Simulation summary

When layered hexagonal (held flat) GaN with Mg on 25% of the cation sites and Ge on 25% of the cation sites (stress-free, one quasi-random Ga24Mg12Ge12N48 cell) is calculated with r²SCAN+rVV10, the Ga effective coordination number is 3.8, the average bond distance of Ga to its bonded neighbors is 1.967 Å, the Mg effective coordination number is 4.5, the average bond distance of Mg to its bonded neighbors is 2.096 Å, the Ge effective coordination number is 3.9 and the average bond distance of Ge to its bonded neighbors is 1.904 Å.